Simulation summary

Within r2SCAN+D3(BJ), a two-dimensional structure of WMo2S4Te2 (Cm, no. 8) (1 monolayer) is found to have an electron affinity χ of 3.89 eV. The (010) surface of InAl2NAs2 (Cm) (3.7 Å film) was studied in MS-PBEl, where its electron affinity χ equals 3.66 eV. Within DFT (LDA), a two-dimensional structure of PbGeI4 (C2/m, no. 12) (1 monolayer) is found to have an electron affinity χ of 4.22 eV. SrBiO2Cl(010) (P21/m, no. 11) (film 4.2 angstroms in thickness) was studied in DFT (LDA), where its electron affinity χ equals 3.08 eV. SrRh2O6(11-20) (P-31m, no. 162) (film 5.2 angstroms in thickness) was studied in DFT (PBEsol), where its electron affinity χ equals 5.53 eV. LaPbSbO6(11-20) (P312, no. 149) (film 8.2 angstroms in thickness) was studied in HISS, where its electron affinity χ equals 4.59 eV. SrSbS2I(010) (P21/m, no. 11) (film 15.7 angstroms in thickness) was studied in DFT (r2SCAN), where its electron affinity χ equals 3.33 eV. A two-dimensional structure of ordered PtS0.5Se0.75Te0.75 was studied in rev-vdW-DF2 (remark: doubtful), where its electron affinity χ equals 4.17 eV. Sr4PbSe5(100) (I4/m, no. 87) (film 4.9 angstroms in thickness) was studied in r2SCAN+rVV10, where its electron affinity χ equals 3.12 eV. Within DFT (r2SCAN), Ba2HgO2Br2(010) (C2/m, no. 12) (film 10.6 angstroms in thickness) is found to have an electron affinity χ of 1.63 eV. BiF3(001) (Cmcm, no. 63) (film 10.9 angstroms in thickness) was studied in DFT (r2SCAN), where its electron affinity χ equals 3.33 eV. Within BLYP, the (100) surface of Cs2AuBr7 (I4/mmm) (8.0 Å film) is found to have an electron affinity χ of 4.59 eV.